C4Cl3CoO4Sn (R3); M11; calculated Eg (direct) 9.876 eV
Pb5BeS3Se3 (P3m1, #156); PBEsol; calculated Eg (direct) 1.020 eV